When breakdown of C2H5 already adsorbed on ruthenium (10-15) into CH3* and CH2* is calculated with harmonic transition-state theory on r2SCAN+rVV10//rev-vdW-DF2 (remark: the same calculation in rev-vdW-DF2 missed its lab check on barriers), the log10 of the forward rate constant in s⁻¹ at 200 °C is 2.7, the log10 of the forward rate constant in s⁻¹ at 300 °C is 4.7, the log10 of the forward rate constant in s⁻¹ at 400 °C is 6.1 and the log10 of the reverse rate constant in s⁻¹ at 300 °C, per site at unit coverages is 0.2.

We ran harmonic transition-state theory on rev-vdW-DF2 on the elementary step CH3C(O)CC(CH)O* + O* → CH2C(O)CC(CH)O* + OH* on Mo(110) (remark: this method missed its lab check on barriers) and found that its log10 of the site-normalized forward rate constant in s⁻¹ at unit coverages, 200 °C is -3.1, its log10 of the site-normalized forward rate constant in s⁻¹ at unit coverages, 300 °C is -0.3, its log10 of the site-normalized forward rate constant in s⁻¹ at unit coverages, 400 °C is 1.6 and its log10 of the reverse rate constant in s⁻¹ at 300 °C, per site at unit coverages is 9.2.